Within HSE06, CsZnIn<sub>2</sub>Sb<sub>3</sub> (P4<sub>2</sub>/mmc) is found to have a calculated band-gap energy of 0.4 eV.